With DD-PBE0 on HSE06 geometries, we obtain for Ga on Zr's site next to Nb on Zr's site in monoclinic ZrO2 [P21/c] (charge -1, spin 1/2, about C1 symmetry, nucleus: Nb with 7 O at 1.99 to 2.28 Å, part of the defect and with the most spin) a net spin on the atom (in its Voronoi cell) of 0.755 electrons.
With transition-state theory on r2SCAN+rVV10, we obtain for the etch step *RuCl + *Cl → RuCl2(g) (the Ru is an adatom, and takes Cl from the terrace) on RuAl(110) with a terrace Cl coverage of 4.0 nm⁻² (surface unit cell of 1.00 nm²) (remark: not checked against measurements; its electronic state is in doubt; r2SCAN+rVV10's magnetism here may be an artefact; the products lie above the transition state) a log10 of the rate constant of crossing the barrier in s⁻¹ (25 °C) of 1.0, a log10 of the rate constant of crossing the barrier in s⁻¹ (250 °C) of 6.3 and a log10 of the rate constant of crossing the barrier in s⁻¹ (600 °C) of 9.2.
With r2SCAN ΔSCF on HSE06 geometries, we obtain for a Si atom (bonded to 5 O at 1.69 to 1.79 Å; bonded to the added O; 2.1 Å into the amorphous SiO2 from the interface) at interstitial O (charge -2; 1.6 Å into the amorphous SiO2 from the interface) in a stack of amorphous SiO2 on amorphous InGaZnO4 (remark: atoms' shifts narrowly missed their lab check; one small model of the interface; includes a wider rearrangement of the stack; atoms move off their sites; the frozen core made Si's shifts 12% too large in test molecules) a core-level Si 2p binding-energy shift (relative to the mean line inside the amorphous SiO2 without the defect) of -0.96 eV.
With HSE06 ΔSCF on r2SCAN+rVV10 geometries, we obtain for a C atom (bonded to 3 H and N; one of 4 alike) of intact adsorbed Hf(NEtMe)4 on hydroxyl-terminated monoclinic HfO2 (-111) (terminal OH: 2.3 nm⁻², bridging OH: 2.3 nm⁻², H2O: 2.3 nm⁻²) (adsorbed at a surface density of 0.76 × 10¹⁴ per cm²) (remark: its lab check passed, but had no case like this; at best metastable, as a reacted form is lower; a bond of the surface opens) a core-level C 1s binding energy (from the vacuum level of the adsorbate-free surface, calibrated to one measured line) of 289.96 eV.
With HSE06-D3(BJ)//r2SCAN+rVV10, we obtain for the etch step Cl2(g) → 2 Cl (each on 1 Cu), with the surface's Cu-Cu formed, and Cu-Cu and Cu-Cu parted (Cl2 breaking its Cl-Cl bond) on bare Cu2O(111) (1.24 nm² cell) (remark: its electronic state is in doubt; the surface is metastable, as it has a lower form) a theoretical gap of the thin slab with its surface states (with the products adsorbed) of 0.69 eV.
Calculations on the reaction Ta(CH3)3Cl2* → Ta(CH3)2Cl2* + CH3* on Si-terminated TaSi2(10-12) precovered with 13.8 H per nm² (1.53 nm² cell) with r2SCAN+rVV10//rev-vdW-DF2 (remark: the same calculation in rev-vdW-DF2 missed its lab check on clean surfaces' barriers; the surface itself rearranges) yield an activation barrier from the adsorbed reactant of 0.96 eV and an energy of the transition state relative to the gas-phase reactant of 0.34 eV.
Calculations on an O atom (bonded to 3 In; 2.57 Å from the defect) at an O vacancy holding one H (charge +1; as H on metal; the missing O was bonded to 3 In and 1 Zn; nearest metals In at 2.2 Å, In at 2.3 Å, Zn at 2.7 Å, In at 2.7 Å and Zn at 3.6 Å) in amorphous oxide with a metal composition of In:Ga:Zn = 10:1:1 with r2SCAN (remark: not checked against measurements; a learned potential made the glass; without the cell's charged background, about 0.2 eV higher per unit of positive charge; with the core hole its sign may differ) yield an initial-state O 1s binding-energy shift (relative to its element's mean in the defect-free film) of 0.11 eV and an initial-state O 1s binding-energy shift (relative to the same atom without the defect) of 0.37 eV.
With LAK with a full core hole on r2SCAN geometries, we obtain for an O atom (of a hydroxyl; neighbours Ga at 1.90 Å (which has 4 O), In at 2.61 Å (6 O); H at 0.984 Å; 0.98 Å from the defect) at interstitial H (charge +1; as a hydroxyl; nearest metals Ga at 2.4 Å, In at 2.6 Å, In at 2.7 Å, In at 2.8 Å and In at 3.1 Å) in amorphous oxide with a metal composition of In:Ga:Zn = 2:1:3 (1 eV broadening, energies calibrated against the measured ZnO peak) (remark: not checked against measurements; a learned potential made the glass) a peak cross-section of the O K-edge absorption (1st of 3 peaks) of 1.04 Mb, a peak cross-section of the O K-edge absorption (2nd of 3 peaks) of 1.20 Mb and a peak cross-section of the O K-edge absorption (3rd of 3 peaks) of 0.36 Mb.